Simulation summary

Calculations on tantalum trialuminide (I4/mmm) (D022 structure, in hydrostatic tension) with DFT-r2SCAN yield an interatomic distance of the most elongated Ta-Al neighbor pair at 10% average linear strain of 3.152 Å, an interatomic distance of the most elongated Ta-Al neighbor pair at 12% average linear strain of 3.212 Å, an interatomic distance of the most elongated Ta-Al neighbor pair at 14% average linear strain of 3.272 Å, an interatomic distance of the most elongated Ta-Al neighbor pair at 16% average linear strain of 3.334 Å, an interatomic distance of the most elongated Ta-Al neighbor pair at 18% average linear strain of 3.395 Å and an interatomic distance of the most elongated Ta-Al neighbor pair at 20% average linear strain of 3.459 Å.